DFT results

GGA-PBEsol predicts that Sn diffusion along the coincidence interface of Rh(111) with O-terminated α-quartz SiO2(0001) (13:4 lattice match, 13.9° rotation, strains of -1.5% and -1.5% in SiO2) (remark: the same calculation in r2SCAN missed its lab check; an idealized interface; metastable, as the host can rebuild around the defect) has an energy of interstitial or interstitialcy Sn above the most favourable Sn configuration there of 0.97 eV.